Within rev-vdW-DF2, LaPd2Sn2 intermetallic in C2/m, no. 12 (remark: doubtful: it includes the strain energy of another functional's geometry) is found to have a ΔEf of -0.80 eV/atom.
A neutral Rh monovacancy (V_{Rh}) in a sheet of RhPoBr (36-atom host supercell) was studied in DFT (PBEsol), where its valence band maximum below the vacuum level equals 4.91 eV.
Ta3WMo2 intermetallic in Cmmm, no. 65 was studied in DFT (PBEsol), where its density of states N(E) averaged over approximately EF ± 0.2 eV equals 0.710 states/eV per atom, its Voigt–Reuss–Hill shear modulus equals 84.49 GPa, its Young's modulus E in the Hill approximation equals 227.7 GPa, its isotropic Poisson ratio (VRH) equals 0.347, its polycrystalline P-wave velocity equals 4.829 km s⁻¹ and its aggregate shear-wave velocity VS equals 2.334 km s⁻¹.
MgLaSn intermetallic in P-62m, no. 189 was studied in r2SCAN meta-GGA, where its density of states N(E) averaged over approximately EF ± 0.4 eV equals 0.731 states/eV per atom.